DFT results

| Formula | Space group | Functional | Remark | Formation energy [eV per atom] |
|---|---|---|---|---|
| ZrRhPtAu | Pmmm, No. 47 | r2SCAN | - | -0.84 |
| SrSnS₃ | R-3c, No. 167 | PBEsol+D3 | - | -1.22 |
| ordered Hf₁.₂₅Zr₀.₇₅S | Cm, No. 8 | LDA | doubtful: it includes the strain energy of another functional's geometry | -1.23 |
| ordered LiCd₀.₅Zn₀.₅P | R3m, No. 160 | RPA@r2SCAN | - | -0.59 |
| La2Cu2GeSn | P-6m2 | SG4 | - | -0.65 |
| HfSH₂ | R-3m, No. 166 | rVV10 | - | -0.86 |
| MnIrCo₄ | F-43m, No. 216 | TM | doubtful: it includes the strain energy of another functional's geometry | 0.04 |
| MgAsPN₄ | Cc, No. 9 | r2SCAN | - | -0.33 |